Calculated properties

Formula; Case; Method; Remark; Activation barrier with respect to the separately adsorbed reactants [eV]
the reaction acac* + O* → CH3C(O)CHC(CH2)O* + OH* on Ru(10-15); acac: acetylacetonate; RPBE//rev-vdW-DF2; -; 1.50
*CH2C(O)CHC(CH2)O + *O → *CH2C(O)CHC(CH)O + *OH on Co(0001); -; rev-vdW-DF2; this method missed its lab check; 1.56
*WCl6 + *B → *WCl5 + *BCl on W(110); -; r2SCAN+rVV10//rev-vdW-DF2; "the same calculation in rev-vdW-DF2 missed its lab check; only an estimate, as no saddle converged; further bonds break past the saddle"; 0.71
formation of Mo(NH2)F2* and HF* from Mo(NH2)F3* and H* on the (001) facet of β-Mo2N terminated by both molybdenum and nitrogen; -; r2SCAN+rVV10//rev-vdW-DF2; "the same calculation in rev-vdW-DF2 missed its lab check; may include the slab's own magnetism"; 2.42
the reaction RuF* + H* → Ru* + HF* on Al-terminated RuAl(100); -; optB88-vdW//rev-vdW-DF2; "the same calculation in rev-vdW-DF2 missed its lab check; an earlier saddle may be higher"; 1.42
surface step Al(CH3)3Cl* + RhCl2* → Al(CH3)2Cl* + Rh(CH3)Cl2* on the Al/Rh-terminated (110) face of RhAl; -; rev-vdW-DF2; "this method missed its lab check; a pose with a barely broken bond is lower; the saddle is only one stage's, and another may be higher; DFT didn't follow the whole path"; 0.65
*CH3N(C)CH2CNCH3 + *O → *CH3N(C)CH2CNCH2 + *OH on Ni(111); -; optB88-vdW//rev-vdW-DF2; the same calculation in rev-vdW-DF2 missed its lab check; 1.21
protonation of adsorbed acac by N2H4* to form Hacac* and NH2NH* on Ir(111); Hacac: acetylacetone (enol), acac: acetylacetonate; optB88-vdW//rev-vdW-DF2; the same calculation in rev-vdW-DF2 missed its lab check; 0.16
conversion of acac* and O* into CH3C(O)CHC(CH2)O* and OH* over Mo(321); acac: acetylacetonate; r2SCAN+rVV10//rev-vdW-DF2; the same calculation in rev-vdW-DF2 missed its lab check; 1.33
reaction Al(CH3)2* + TiI4* → Al(CH3)2I* + TiI3* on the Al-terminated Al3Ti(110) surface; -; RPBE//rev-vdW-DF2; "the saddle is only one stage's, and another may be higher; DFT didn't follow the whole path; further bonds break past the saddle"; 0.34
step CoCl2* + Si* → CoCl* + SiCl* on CoSi2(111) with Si termination; -; r2SCAN+rVV10//rev-vdW-DF2; the same calculation in rev-vdW-DF2 missed its lab check; 0.58
the reaction SiN(CH3)2* + H* → HN(CH3)2* + Si* on Si-terminated TiSi(210) (axes b < c < a); -; rev-vdW-DF2; "this method missed its lab check; the saddle is only one stage's, and another may be higher; DFT didn't follow the whole path"; 1.17